Simulation summary

r2SCAN+rVV10 gives KTaH2Cl8 (P-1) an intralayer electron effective mass of 5.2 m_e, a m*_DOS (electrons) of 6.1 m_e, a CB effective density of states at 300 K of 3.8e+20 cm^-3, an energy separation between the two lowest conduction bands of 0.04 eV, a m_h* of 8.0 m_e and a hole effective mass parallel to the layers of 7.1 m_e.

r2SCAN gives cubic LuTl3 (#221) a stiffness coefficient c11 of 64.9 GPa, a stiffness coefficient c12 of 49.2 GPa and a stiffness coefficient c44 of 18.0 GPa.

r2SCAN predicts that orthorhombic Mg5(BO3)3F (#62) has a compression modulus of 133 GPa.

r2SCAN predicts that LiRuSn4 (I4/mcm) has a L* (CIELAB colour) of 78, a color coordinate a* of 0.00, a CIELAB yellow-blue coordinate b* of -1 and a chroma C* of 1.

r2SCAN gives cubic Yb2RuH6 (#225) a stiffness coefficient c11 of 141 GPa, a stiffness coefficient c12 of 34.3 GPa and a stiffness coefficient c44 of 40.8 GPa.

r2SCAN+rVV10 gives orthorhombic Na3Sr2YbBiAs2 (#38) a reflectance at a wavelength of 450 nm of 39 %, a reflectance at a wavelength of 550 nm of 34 %, a reflectance at a wavelength of 633 nm of 32 % and a reflectance at a wavelength of 650 nm of 31 %.

r2SCAN+rVV10 predicts that monoclinic Cs2La2CeSe6 (#12) has a stiffness coefficient c44 of 12.5 GPa, a stiffness coefficient c55 of 12.4 GPa, a stiffness coefficient c66 of 19.5 GPa, a stiffness coefficient c15 of -6.0 GPa, a stiffness coefficient c25 of 5.1 GPa and a stiffness coefficient c35 of -0.8 GPa.

r2SCAN gives the 193Ir Mössbauer effect in monoclinic Zr2NiIr (#11) an Ir IS vs. Ir metal of 2.49 mm/s.